Calculated properties

monoclinic HfO2 (P21/c), Nb on Hf's site next to Si on Hf's site, charge -1, spin 1, about C1 symmetry
functional: r2SCAN on HSE06 geometries
sum of Hf atomic spin populations: 0.13 electrons
sum of Nb atomic spin populations: 1.42 electrons
sum of O atomic spin populations: 0.43 electrons
sum of Si atomic spin populations: 0.02 electrons